{"compound": "the reaction Mo(CH2CHCH2)Cp(CO)2* → Mo(CH2CCH2)Cp(CO)2* + H* on Mo(321) precovered with 10.8 O per nm²", "system": "1.67 nm² cell", "method": "optB88-vdW//rev-vdW-DF2", "remark": "the same calculation in rev-vdW-DF2 missed its lab check on clean surfaces' barriers", "apparent activation barrier, referenced to the gas-phase reactant [eV]": 0.26}
{"compound": "otherwise clean germanium(001)-2×1 with one phosphorus atom bonded to the first atom as its dimer partner", "system": "reaction Cl* + H* → HCl(g) (recombinative desorption) at neighbouring atoms of two dimers in one row (Ge-Cl and Ge-H), lateral cell area of 2.56 nm²", "method": "transition-state theory on RPBE//r²SCAN+rVV10", "remark": "r2SCAN+rVV10 missed its lab check on barriers", "log10 of the rate constant in s⁻¹ at 300 °C": -0.4, "log10 of the rate constant in s⁻¹ at 400 °C": 1.7, "log10 of the rate constant in s⁻¹ at 500 °C": 3.2}
{"compound": "K_Ru in a-Ru70Ta30", "system": "sample mean, one value per site", "method": "r²SCAN", "remark": "this method missed its lab check; a learned potential made the glass; some hops differ from the host atom's; only 1 site gave a value; sites were chosen for an easy hop of the host's atom", "difference in vacancy-mediated diffusion activation energy from Ru self-diffusion, taken as barrier difference less vacancy binding energy [eV]": -3.22}
{"compound": "ordered Hf0.5Zr0.5O2", "space_group": "Pc, No. 7", "system": "Au_{Hf}, M_tot = 1 μ_B at q = 0, M_tot = 0 μ_B at q = -1", "method": "HISS", "remark": "the host also self-traps holes; such barriers missed their lab check, and real ones can be far lower", "classical barrier to hole trapping by the defect in charge state -1, from configuration-coordinate curves [eV]": 0.13, "nonradiative hole capture barrier in the Marcus approximation, charge state -1 before capture [eV]": 0.09}
{"compound": "a-In–Ga–Zn–O with cation ratio In:Ga:Zn = 3:1:2", "system": "O atom (neighbours Zn at 2.04 Å (which has 5 O), In at 2.10 Å (5 O), In at 2.18 Å (5 O), In at 2.28 Å (5 O); 2.36 Å from the defect) at an O vacancy (charge +2; the missing O was bonded to 4 In; nearest metals In at 2.3 Å, In at 2.4 Å, In at 2.5 Å, In at 2.6 Å and Ga at 3.5 Å), broadening of 1 eV, energy axis shifted so the ZnO peak matches experiment", "method": "LAK with a full core hole on r²SCAN geometries", "remark": "not checked against measurements; a learned potential made the glass", "oxygen K-edge photoabsorption cross section at peak 1 of 5 [Mb]": 1.09, "O K-edge XANES peak height (absolute cross section, 2nd of 5 peaks) [Mb]": 0.66, "O K-edge XANES peak cross-section (peak 3 of 5) [Mb]": 0.72, "O K-edge XAS intensity at the top of peak 4 of 5 (as a cross section) [Mb]": 0.46, "O K-edge XAS intensity at the top of peak 5 of 5 (as a cross section) [Mb]": 0.47}
{"compound": "carbon substituted on an Si site at the coincidence interface of tetragonal MoSi2(110) with ruthenium(0001)", "system": "area per solute 1.24 nm², surface cell ratio 7:19, relative rotation 4.2°, residual Ru strain 1.6% / 1.3%", "method": "r²SCAN", "remark": "not checked against measurements; an idealized interface, with no sites tried inside the Ru; the solute relaxes over 1 Å off that site", "energy change on moving the solute from a substitutional site in bulk MoSi2 to the most stable segregation site [eV]": -1.55}
{"compound": "near-interface Ga vacancy in a pseudomorphic Al0.5Ga0.5N/GaN(0001) heterostructure", "system": "6.2-Å depth in GaN relative to interface 1, (0001) (Ga-polar) GaN face adjoining Al0.5Ga0.5N, bonded to 4 N atoms", "method": "HISS", "remark": "one site in one model; the defect moves or rebonds away from this site; a broken-symmetry spin state; the same calculation in HSE06 missed its lab check", "U_eff = E(q+1) + E(q−1) − 2E(q) at q = +2 [eV]": -1.05, "U_eff = E(q+1) + E(q−1) − 2E(q) at q = +1 [eV]": 0.93}
{"compound": "Ge(100)-(2×1), with one OH and one H on each dimer, and every OH on the same side of the row", "system": "etch step (*Ge)2(*GeH)Ge(OH) + HF(g) → (*Ge)2(*GeH)GeF + H2O(g) (HF replacing OH), at the Ge that starts bonded to O at 1.80, Ge at 2.44, Ge at 2.45 and Ge at 2.52 Å, whose 1.80 Å bond breaks, 1.28 nm² cell", "method": "r²SCAN+rVV10", "remark": "its k-points omit Γ, so the gap may be too wide", "calculated E_gap (thin slab, incl. surface states, before reaction) [eV]": 1.40, "calculated electronic gap of the thin slab model at the TS geometry, counting surface states [eV]": 1.41, "calculated gap between the highest occupied and lowest unoccupied levels of the thin slab, surface states included, after the step and loss of any gaseous product [eV]": 1.40}
{"compound": "a-InZnO (In:Zn = 2:1)", "system": "Zn atom (bonded to 4 O; 2.03 Å from the defect) at an O vacancy (charge +2; the missing O was bonded to 3 In and 1 Zn; nearest metals Zn at 2.0 Å, In at 2.4 Å, In at 2.5 Å, In at 2.6 Å and In at 3.3 Å)", "method": "LAK on r²SCAN geometries", "remark": "such values missed their lab check; a learned potential made the glass", "⁶⁷Zn NMR quadrupolar coupling parameter C_Q [MHz]": -21.1}
{"compound": "SiHCl3* → SiCl3* + H* on NiSi(111) (Ni/Si-terminated) with 1.9 nm⁻² of preadsorbed acetylacetonate", "system": "1.54 nm² cell, acac: acetylacetonate", "method": "optB88-vdW//rev-vdW-DF2", "remark": "the same calculation in rev-vdW-DF2 missed its lab check on clean surfaces' barriers; the clean surface's cell may differ in width", "change in apparent activation energy relative to the clean surface, both measured from the gas phase [eV]": 0.00}
{"compound": "ZnCl2 adsorbed on Zn-precovered Ru(0001) with 15.7 Zn atoms per nm²", "system": "lateral cell area: 1.02 nm²", "method": "optB88-vdW//rev-vdW-DF2", "remark": "the same calculation in rev-vdW-DF2 missed its lab check on clean surfaces; an adsorbed state may be short-lived", "coverage-induced change in adsorption energy from the clean surface (positive if weaker) [eV]": 0.97}
{"compound": "the reaction MoCl4* + Si* → MoCl3* + SiCl* on Mo/Si-terminated tetragonal MoSi2(110)", "method": "rev-vdW-DF2", "remark": "this method puts whole depositions too far uphill", "ΔEr (each adsorbed species calculated separately) [eV]": 0.81}
{"compound": "acidic hydrolysis of Ge(OH)3-OSiH3 (model cluster for the oxide of SiGe) at its Ge–O bond using H3O⁺ in aqueous medium", "system": "no added explicit waters, c(etchant) = 1 mol dm⁻³, via an associative pathway", "method": "ωB97M-V/SMD//B3LYP-D4", "remark": "this method missed its lab check; with so few waters the separated reactants lie too high, so the etchant seems too reactive", "ΔE_elec of the reactant complex vs. separated reactants [kJ/mol]": -40.3, "electronic energy of the first transition state (Ge–O bond formation with hydrogen transfer) with respect to the isolated reactants [kJ/mol]": 2.1, "ΔEel(separated reactants → intermediate adduct) [kJ/mol]": -32.8, "product complex (PC) electronic energy relative to infinitely separated reactants [kJ/mol]": -16.7}
{"compound": "a 3-atom Pd cluster on Al(111)", "system": "lowest form found, unreacted with the surface", "method": "r²SCAN+rVV10", "remark": "this method missed its lab check; this method wrongly makes the bulk metal magnetic", "excess energy per atom relative to the bulk metal [eV]": -0.31}
{"compound": "polar orthorhombic (Pca21) Hf0.5Zr0.5O2 with Se on 1.56% of the anion sites", "system": "stress-free, one quasi-random Hf16Zr16O63Se cell, lowest unconstrained path found for polarization reversal in 32 formula units", "method": "LDA", "remark": "not checked against measurements", "polarization reversal barrier [meV per formula unit]": 46.4}
{"compound": "amorphous In-Zn oxide (In:Zn = 1:2)", "system": "In atom (neighbours O at 2.07, 2.16, 2.18, 2.21, 2.44 and 2.47 Å; nearest metal Zn at 3.05 Å), defect-free, quenched sample 3", "method": "r²SCAN ΔSCF", "remark": "not checked against measurements; a learned potential made the glass", "In 3d core-level shift (CLS) from the mean In binding energy in the pristine film [eV]": 0.06}
{"compound": "zinc-blende InP", "space_group": "F-43m", "system": "Bi on In's site, net spin 1 μB at charge +1 and 0 μB at charge 0", "method": "HSE06", "remark": "such energies were too low in their lab check", "vertical emission energy for radiative electron capture at charge state +1 [eV]": 0.45, "vertical excitation energy from the defect level to the CBM, initial charge state 0 [eV]": 0.75, "vertical emission energy for radiative capture of a hole by the defect in charge state 0 [eV]": 0.60, "vertical photoionization energy for hole emission from charge state +1 [eV]": 0.90}
{"compound": "H-terminated Si(110) with one H per top-layer Si atom", "system": "etch step (*Si)(*SiH)2Si(OH) + OH(g) → (*SiH)2Si(OH)2 + *Si• (OH• breaking the Si-Si back bond), A = 1.25 nm² per surface cell", "method": "r²SCAN+rVV10", "product-state length of the new Si-O bond [Å]": 1.65}
{"compound": "vitreous Si2N2O", "system": "reaction Si-N + HCl → Si-Cl + H-N of one molecule with one Si-N bond, final state of the reaction at one typical site: 1.7 Å bond, attacked Si with 4 N neighbors, leaving N with 3 Si neighbors, angles to the bond 111° and 116°", "method": "r²SCAN+rVV10", "remark": "a learned potential made the glass; the molecule splits at another bond first; the attacked bond doesn't fully break", "Bader effective charge of the Si being attacked [e]": 3.10, "q_Bader(leaving N) [e]": -2.00, "QTAIM charge of the molecule's Cl atom [e]": -0.73, "Bader charge of the transferred hydrogen [e]": 0.42}
{"compound": "cubic magnesium monoxide", "space_group": "Fm-3m, No. 225", "system": "nearest-neighbor B_{Mg}–B_{Mg} pair, charge -1, spin 1/2, about C2v symmetry, nucleus: Mg with 6 O at 1.91 to 2.14 Å, 4.4 Å from the atom with the most spin, mean of 2 alike", "method": "r²SCAN on HSE06 geometries", "CQ(²⁵Mg) [MHz]": -14.7, "atomic spin population (Voronoi partitioning) [electrons]": 0.007}
{"compound": "cubic ordered In0.75Al0.25As", "space_group": "P-43m, No. 215", "system": "Au_{In}, atomically ordered alloy", "method": "DD-RSH-CAM", "remark": "spin-orbit coupling matters here, and is left out; less sure for a partly filled d or f shell; a charge may not be stable", "(-/2-) level relative to the valence band maximum [eV]": 1.00, "(-/2-) level's depth below the conduction band minimum [eV]": 0.16}
{"compound": "hydroxylated α-Al2O3(0001) (15.3 bridging OH/nm²)", "system": "loss peak (mostly the O-H stretch of OH bonded to two Al; the lower in wavenumber of 2 such) in the infrared difference spectrum (after less before, reacting groups only, field normal to the surface, 20 cm-1 line width) of the step O-H* + Si(nPr)Cl3 → O-Si(nPr)Cl2* + HCl, A_cell = 1.4 nm²", "method": "r²SCAN+rVV10", "remark": "not checked against measurements; the product may have lower forms", "infrared (IR) absorption intensity lost per simulation cell, as for one line of the same height [km/mol]": 6.1}
{"compound": "polar Pca2₁ Hf0.5Zr0.5O2 with cation-site fractions of 6.25% Al and 6.25% Ta", "system": "0% biaxially strained (001) film, disorder represented by a single Hf14Zr14Al2Ta2O64 SQS, concerted polarization flip via Pbcm as the oxygens pass between cations from one side of their plane to the other", "method": "PBEsol", "remark": "the same calculation in r2SCAN+rVV10 missed its lab check; real films switch at far lower fields", "Ec,int from the path's maximum slope, forward direction [MV/cm]": 15.4, "intrinsic switching field from the maximum slope of the energy path, backward [MV/cm]": 15.8}
{"compound": "α-cristobalite SiO2 (101) with silanol number αOH = 4.9 nm⁻² (single silanols)", "system": "C atom (in C2H6OSSb; bonded to 3 H and C) of the adsorbed product of the step O-Sb(OEt)2* + H2S → O-Sb(OEt)(SH)* + EtOH (earlier: Sb(OEt)3 binds at O-H and loses OEt as EtOH), adsorbed at an areal density of 0.61/nm²", "method": "r²SCAN on r²SCAN+rVV10 geometries", "remark": "the product may have lower forms", "atoms-in-molecules (AIM) charge on C in the ground state [e]": 0.07}